Simulation summary

## an O vacancy near the interface of amorphous SiO2 on β-Ga2O3(010), 3.7 Å into the β-Ga2O3 from interface 1, at a site bonded to 3 Ga
DFT (r2SCAN) results
remark: one site in one model; the same calculation in HSE06 missed its lab check
charge transition level (CTL) +2/0 with the β-Ga2O3 VBM set to zero: 2.13 eV

## C on O's site with added H near the interface of amorphous Al2O3 on β-Ga2O3(-201), 3.4 Å inside β-phase Ga2O3 from interface #1
hybrid DFT (HSE06) results
remark: one site in one model; the passivant doesn't stay bonded at the defect; includes a wider rearrangement of the stack; an unsure charge correction; this method missed its lab check
charge transition level (CTL) +5/+3 with the β-Ga2O3 VBM set to zero: 2.36 eV